DFT results

We ran HSE06 (relaxed in HSE06) on Cl on O's site in amorphous InGaZnO4 of low density (5.53 g/cm³) (remark: a learned potential made the glass; not checked against measurements; the sites that gave a value needn't be typical) and found that its RMS deviation of the O vacancy filling reaction energy from its site average (source ½Cl2, q = 0 unfilled and +1 filled, electron chemical potential at the CBM) is 0.46 eV and its RMS deviation of the O vacancy filling reaction energy from its site average (source ½Cl2, q = +2 unfilled and +1 filled, electron chemical potential at the CBM) is 0.66 eV.